Computed values

GGA-PBEsol gives LaGdBiO₂ (P4/mmm) a net magnetic moment μ of 1.39 μB/atom.

PBEsol+DMFT predicts that MnV₂B₄ (Immm) has a long-time d-shell moment in the paramagnet (maximum over sites) of 1.278 Bohr magnetons and a largest equal-time local magnetic moment of any d shell of 2.211 Bohr magnetons.

MACE-MPA-0+D3(BJ) (machine-learned potential) predicts that CO₂-III has a structural energy difference relative to the Pa-3 form of 5.35 meV per atom.

GGA-PBEsol gives CdPb4S5 (I4/mmm) (on the lattice of CdPb4Se5) a theoretical direct gap Eg,dir of 0.944 eV.

GGA-PBEsol predicts that Rb₄NiO₄ (C2/m) has a cell volume per atom of 19.6 A^3/atom.

GGA-PBEsol gives Y₂ScIrIn₃Sn₂ (Amm2) an average DOS within approximately ±0.2 eV of the Fermi level of 0.283 states/eV per atom, a GH of 48.55 GPa, an E_Hill of 121.7 GPa, a Hill-averaged Poisson ratio of 0.254, a longitudinal sound speed in the polycrystalline material of 4.268 km/s and a polycrystalline shear wave velocity of 2.452 km/s.

r²SCAN predicts that Y2Fe2In (Cmmm) has a longest Fe–neighbour distance in the first coordination sphere of 2.098 angstrom.

rev-vdW-DF2 predicts that Ta₂ReS₄Se₂ (P3m1) has a cell volume per atom of 20.0 A^3/atom.